Simulation summary

Within GGA-PBE, Ga5PSb4 (R3m) (cell parameters taken from In5PSb4) (remark: doubtful) is found to have a near-Fermi-level density of states (DOS, window half-width ≈ 0.2 eV) of 0.102 states/eV per atom.
1T-PtSe2 (P-3m1) was studied in LDA (VWN) (remark: doubtful), where its near-Fermi-level density of states (DOS, window half-width ≈ 0.2 eV) equals 0.246 states/eV per atom and its avg. Fermi velocity v_F equals 4.389 10⁵ m/s.
Within SCAN, RuPbS4 (Cmmm) (cell parameters taken from RuPtS4) is found to have a near-Fermi-level density of states (DOS, window half-width ≈ 0.2 eV) of 0.733 states/eV per atom.
LiPd2Mg (Fm-3m) was studied in rev-vdW-DF2, where its near-Fermi-level density of states (DOS, window half-width ≈ 0.2 eV) equals 0.187 states/eV per atom and its avg. Fermi velocity v_F equals 10.75 10⁵ m/s.
Au3CuNi2Sn2 (Amm2) was studied in GGA-PBEsol, where its near-Fermi-level density of states (DOS, window half-width ≈ 0.2 eV) equals 0.476 states/eV per atom.
Within r2SCAN+D3(BJ), magnesium silicon nitride (P-6m2) is found to have a near-Fermi-level density of states (DOS, window half-width ≈ 0.2 eV) of 0.463 states/eV per atom and an avg. Fermi velocity v_F of 1.979 10⁵ m/s.
Mo4Ag (Fmmm) (+3% strain applied along the [010] axis) was studied in GGA-PBE, where its near-Fermi-level density of states (DOS, window half-width ≈ 0.2 eV) equals 0.678 states/eV per atom, its strain energy per atom equals 9.413 meV per atom and its uniaxial stress (tension positive) equals 6.490 GPa.
GeSb2Se2Te2 (R-3m) (-3% (0001) biaxial strain) was studied in r2SCAN+rVV10, where its near-Fermi-level density of states (DOS, window half-width ≈ 0.2 eV) equals 0.205 states/eV per atom.
NiCu (P-6m2) was studied in GGA-PBE (remark: doubtful: the k-mesh, or the interpolation on it, may be too coarse), where its near-Fermi-level density of states (DOS, window half-width ≈ 0.2 eV) equals 0.824 states/eV per atom and its avg. Fermi velocity v_F equals 3.498 10⁵ m/s.
HfTa3C4 (Pm-3m) (+1% (111) biaxial strain) was studied in RPBE, where its near-Fermi-level density of states (DOS, window half-width ≈ 0.2 eV) equals 0.293 states/eV per atom, its strain energy per atom equals 4.034 meV per atom and its average in-plane stress (tensile positive) equals 5.590 GPa.
HfVTiN3 (P3m1) was studied in SCAN, where its near-Fermi-level density of states (DOS, window half-width ≈ 0.2 eV) equals 0.464 states/eV per atom.
In the lab, Mn (α, I-43m) at ambient pressure shows an ordered moment of 1.99 μB (for Mn, site II, noncollinear antiferromagnetic state, Freeman-Watson form factor, neutron diffraction). Within GGA-PBE, Mn (Im-3m) (at 3 GPa) is found to have a near-Fermi-level density of states (DOS, window half-width ≈ 0.2 eV) of 2.017 states/eV per atom, an avg. Fermi velocity v_F of 2.699 10⁵ m/s, a degree of spin polarisation around E_F of 49.24 % and a maximum local spin moment of 0.777 μ_B.
alpha-zirconium (P63/mmc) was studied in r²SCAN, where its near-Fermi-level density of states (DOS, window half-width ≈ 0.2 eV) equals 0.837 states/eV per atom.
ZrWSn2S4 (P-6m2) (+1.5% biaxial strain in the (0001) plane) was studied in rSCAN, where its near-Fermi-level density of states (DOS, window half-width ≈ 0.2 eV) equals 0.343 states/eV per atom.
Cu2OSe (C2) was studied in LDA, where its near-Fermi-level density of states (DOS, window half-width ≈ 0.2 eV) equals 0.414 states/eV per atom and its avg. Fermi velocity v_F equals 4.842 10⁵ m/s.
Within LAK, Ti3Hf2C2N3 (I4/mmm) is found to have a near-Fermi-level density of states (DOS, window half-width ≈ 0.2 eV) of 0.345 states/eV per atom.